ZnAuMg₆ [I4/mmm] by GGA-PBEsol => elastic constant C33 47.83 GPa, elastic constant C44 33.44 GPa, Poisson's ratio (Hill average) 0.348, longitudinal speed of sound in a polycrystal 4.029 km/s, transverse speed of sound in a polycrystal 1.944 km/s, elastic Debye temperature 240.1 K
LaCa [P-3m1] by LDA (VWN) => density of states within about 0.2 eV of the Fermi level 1.634 states/eV per atom, mean Fermi velocity 2.156 10⁵ m/s
delafossite CuYO₂ [R-3m], +1.5% shear strain between [11-20] and [1-100] by r2SCAN meta-GGA => calculated band gap 2.92 eV [experimental value: unstrained CuYO2 (phase not stated): optical gap = 3.5 eV]
ordered CsCdBr₀.₅Cl₂.₅ [Cm] by DFT-LDA (remark: doubtful) => hole mass (harmonic mean over directions) 1.795 m_e